Simulation summary

[DFT-HSE06] Ti2AgAl3 in Cmmm, (010) surface, film 6.2 angstroms in thickness: computed electronic band gap = 0.00 eV
[DFT-PBEsol] AsNO in Cc (remark: doubtful): harmonic mean of the directional hole effective masses = 2.095 m0